| Compound | Case | Method | ⁶⁹Ga nuclear quadrupole coupling eQV_zz/h [MHz] | Voronoi spin population of the atom [electrons] |
|---|---|---|---|---|
| hexagonal GaN | complex of a N-site vacancy and Mn substituting for Ga, charge 0, spin 5/2, about Cs symmetry, nucleus: Ga with 4 N at 1.91 to 1.95 Å, 3.16 Å from the atom with the most spin | PBEsol on HSE06 geometries | -7.81 | 0.013 |